Q: What does DFT-r2SCAN give for a Bi–Bi defect pair (BiSi–BiSi) in Si (net spin 0 μB at charge +2 and 1 μB at charge +1) (remark: one charge is never the lowest (negative U); the pair isn't bound at some charges; depends on the cell's size; such values missed their lab check)?
A: The emission width at 0 K (electron capture at charge +2) is 0.04 eV and the emission width at 0 K (hole capture at charge +1) is 0.04 eV.